## monoclinic HgZn2MgSeTe3 in Pm
LDA results
remark: doubtful: it includes the strain energy of another functional's geometry
energy of mixing from MgZn3SeTe3 and MgHg3SeTe3 in the Pmm2 structure: 3.834 meV/atom